Calculated properties

According to TASK, hexagonal CdSe ((11-20) plane strained biaxially by +0.8%) has a theoretical electronic band gap of 1.95 eV. In the lab, unstrained CdSe (P63mc) shows a band gap of 1.7 eV (300 K).
According to PET-OMat-S (machine-learned potential), SrCa3Au4P4 [C2/m] has a volume of 21.8 Å³/atom.
At the DFT (PBEsol) level, Zn5S4Te [Imm2] shows an average electron effective mass of 0.14 mₑ.
At the DFT (PBEsol) level, ZnSc2InN [P4/mmm] (on the lattice of MgSc2InN) (remark: without LO-TO splitting) shows a maximum zone-center phonon frequency (no LO-TO splitting) of 374 cm-1.
At the HSE06 hybrid DFT level, CaAsN [P21/m] shows a G_Hill of 37.30 GPa, a Young's modulus E in the Hill approximation of 94.26 GPa, a Poisson's ratio (Voigt–Reuss–Hill average) of 0.264, a speed of sound (longitudinal, polycrystalline) of 5.460 km s⁻¹, a polycrystalline transverse sound velocity of 3.093 km s⁻¹ and an elastic Debye temperature θD of 388.5 K.
At the r2SCAN meta-GGA level, BaHfBi2 [R-3m] ((0001) plane strained biaxially by -1%) shows a volume of 33.9 Å³/atom.
At the r2SCAN meta-GGA level, V3Co6Zn2Ga [Immm] shows a D_calc of 8.470 g/cm^3, an average distance from each atom to its closest neighbor of 2.461 Å, an a-axis lattice constant of 4.028 Å, a unit-cell parameter b of 5.694 Å, a cell length c of 12.09 Å and an average distance between Ga and its 8 nearest neighbours of 2.461 Å.
According to optB88-vdW, Zn2BN2Cl [C2/c] has an E_f of -0.93 eV atom⁻¹.
At the r2SCAN+rVV10 level, Mo2SSeTe2 [R3m] ((0001) plane strained biaxially by -2.4%) shows a minimum optical phonon frequency ω_min at the Γ point (imaginary modes negative) of 25.30 cm-1.
According to SCAN, Na2SrPbBr6 [R3] has a harmonic mean of the directional hole effective masses of 2.364 mₑ.
According to r2SCAN meta-GGA, FeCu4S4 [I-42m] (under 4.5 GPa pressure) has a minimum optical phonon frequency ω_min at the Γ point (imaginary modes negative) of 79.43 cm-1.
According to PET-MAD-S 1.6+D3(BJ) (machine-learned potential), AsSeCl [C2/m] (under 3 GPa pressure) (remark: without LO-TO splitting) has a maximum zone-center phonon frequency (no LO-TO splitting) of 285 cm-1.
At the HSE06 hybrid DFT level, beta-NiMn (ε_[111] = +4.5%, uniaxial) shows a mean density of states in a window of roughly ±0.2 eV centred on EF of 0.132 states/eV per atom, a spin polarization near the Fermi level of 99.78 %, a maximum site-projected spin moment of 4.095 Bohr magnetons, a total energy per atom referenced to zero strain of 18.57 meV/atom and a tension-positive uniaxial stress of 10.50 GPa.
According to r2SCAN+SOC, TaTiWMo [P4mm] has a theoretical electronic band gap of 0.00 eV.
According to HSE06 hybrid DFT, AgScS2 [P3m1] has an average electron effective mass of 0.87 mₑ.
According to DFT (PBEsol), SrGeSSe [P4/mmm] has an elastic tensor component C13 of 16.97 GPa, an elastic tensor component C33 of 152.8 GPa, an elastic tensor component C44 of 17.12 GPa, a Poisson's ratio (Voigt–Reuss–Hill average) of 0.267, a speed of sound (longitudinal, polycrystalline) of 4.654 km s⁻¹ and a polycrystalline transverse sound velocity of 2.623 km s⁻¹.
At the PET-OMAD-S (machine-learned potential) level, Sn2Si3Ge3 [Pm] shows a volume of 24.4 Å³/atom.
At the DFT (PBEsol) level, SrHgF4 [P4/mmm] shows a theoretical minimum direct energy gap of 2.321 eV.
At the r2SCAN meta-GGA level, ZrSnGe2O8 [Imm2] shows an average electron effective mass of 0.30 mₑ.
According to WC, Rb3TaSe2Po2 [Fmm2] has an average electron effective mass of 0.90 mₑ.
At the rVV10 level, InBr2Cl [C2] shows a max. Γ phonon freq. (computed cell) of 239.4 cm-1 and an excess enthalpy over a mechanical mixture of C2/m InCl3 and C2/m InBr3 of 2.081 meV/atom.
At the WC level, SrPbCu4O4 [I-4m2] shows an E_f of -1.00 eV atom⁻¹.
According to r2SCAN meta-GGA, MgZnHg4S5Se [Cm] has a harmonic mean of the directional hole effective masses of 0.207 mₑ, a max. Γ phonon freq. (computed cell) of 348.6 cm-1 and an excess enthalpy over a mechanical mixture of Cm MgZn5S5Se and Cm MgHg5S5Se of 3.148 meV/atom.
According to HSE06 hybrid DFT, Cd3HgMn2Te6 [P3m1] (remark: not the ground state) has a theoretical electronic band gap of 1.09 eV.
At the HSE12s level, Al5PAs2Sb2 [Imm2] shows a bulk modulus B of 70 GPa.
According to HSE06 hybrid DFT, BaTiO3 [Amm2] (strained +0.75% in shear between [001] and [010]) has a theoretical electronic band gap of 3.72 eV. Experimentally, unstrained BaTiO3 (perovskite, P4mm) has a band gap of 3.22 eV.
At the MACE-MPA-0 (machine-learned potential) level, Zn2CdHgS3Se [Pm] shows a minimum optical phonon frequency ω_min at the Γ point (imaginary modes negative) of 30.91 cm-1.
According to DFT (PBEsol), FeAlO4 [P21/c] (remark: not the ground state) has a mean Fe-site bond distance (CN = 6) of 1.835 Å.
At the DFT (PBEsol) level, Ca2HgZnTe4 [R3m] shows an average electron effective mass of 0.09 mₑ.
According to BEEF-vdW, TiNb2Si6 [C222] has a mean density of states in a window of roughly ±0.2 eV centred on EF of 0.264 states/eV per atom.
At the DFT (PBEsol) level, AgCuZnSiSe4 [I-4] shows an E_f of -0.35 eV atom⁻¹.
At the r2SCAN meta-GGA level, Y3AsS2 [P-3m1] shows an E_f of -2.16 eV atom⁻¹.